Within M11, BaCaCdSb2 (Cmc2_1, #36) (uniaxial strain ε = +2% along [100]) is found to have a calculated band gap of 5.12 eV. Nb2MoAl12 (Cm, #8) was studied in DFT-r2SCAN, where its volume equals 16.5 Å³ per atom. Pb3ZrTiRuO9 (Amm2, #38) was studied in DFT-r2SCAN, where its volume equals 13.2 Å³ per atom. Within SevenNet-l3i5 (machine-learned potential), UTi2 (Fd-3m, #227) is found to have a formation energy of 0.26 eV per atom. Ba2ScBiO6 (P4/mmm, #123) (P4/mmm site ordering, fraction of unlike pairs = 33%) was studied in TASK, where its density of states within about 0.4 eV of the Fermi level equals 0.127 states/eV per atom. Within LDA (VWN), inverse Heusler Ti2FeGa (F-43m, #216) (uniaxial strain ε = -1.2% along [111]) is found to have a density of states within about 0.2 eV of the Fermi level of 1.653 states/eV per atom and a mean Fermi velocity of 1.503 10⁵ m/s. Within DFT-r2SCAN, TaRh2B4 (Immm) is found to have a density of 10.78 g/cm³, a mean distance to the nearest neighbour of 2.021 Å, a lattice constant a of 3.131 Å, a lattice constant b of 3.275 Å, a lattice constant c of 12.91 Å and a mean distance from the Rh site to its 7 nearest neighbours of 2.269 Å. SrMnSn2O7 (Ama2) was studied in PBE+U, where its lattice constant a equals 7.174 Å, its lattice constant b equals 18.59 Å and its lattice constant c equals 5.356 Å. Within DFT-r2SCAN, CsVN2 (Fd-3m) (+0.5% uniaxial strain along [110]) is found to have a calculated smallest direct gap of 0.767 eV. pyrochlore Y2Mo2O7 (at 15 GPa) was studied in PBEsol+DMFT, where its largest lasting moment of a d shell in the paramagnet equals 1.554 μB and its largest instantaneous moment of a d shell equals 2.097 μB. Within DFT-r2SCAN, V2AuAl (I4/mmm, #139) (using the Ta2AuAl cell parameters) is found to have a mean distance to the nearest neighbour of 2.767 Å and a mean distance from the V site to its 12 nearest neighbours of 2.881 Å. Within PET-OMAD-S (machine-learned potential), Nb3ZnIn2 (P4/mmm, #123) (at 6 GPa) is found to have a volume of 17.1 Å³ per atom. Within PBE0@PBE, Na3CaYSe4 (P-43m, #215) is found to have a calculated band gap of 4.19 eV. Within DFT-r2SCAN, Hf8Zn (I4/mmm, #139) (at 2 GPa) is found to have a volume of 20.9 Å³ per atom. Ta3Co3Cu4 (P3m1, #156) was studied in DFT-r2SCAN (remark: doubtful: it includes the strain energy of another functional's geometry), where its formation energy equals 0.31 eV per atom. Within DFT-r2SCAN, WAu4 (I4/m, #87) (uniaxial strain ε = +2% along [100]) is found to have an energy relative to the unstrained cell of 1.271 meV/atom and a uniaxial stress, positive in tension of 1.297 GPa.